## Ga2 O3 (#160), (0001) biaxial strain, ε = -1.5%
PBEsol results
calculated band gap: 2.23 eV
observed: unstrained Ga2 O3 (C2/m): band gap = 4.8 eV

## La2InN (P63/mmc)
HSE06 results
density of states within about 0.2 eV of the Fermi level: 0.909 states/eV per atom

## Al2B5N6P (R3m), +3% biaxial strain in the (0001) plane
PET-OMat-S (machine-learned potential) results
remark: without LO-TO splitting
top optical phonon: 1163 cm-1

## H2 In1 S2 Tl1 (#2)
HSE06+D3(BJ) results
mean electron mass: 0.29 m_e